{"formula": "Bi2GeS4", "sg": "Pnma", "xc": "r2SCAN+rVV10", "energy separation between the two highest valence bands [eV]": 0.00}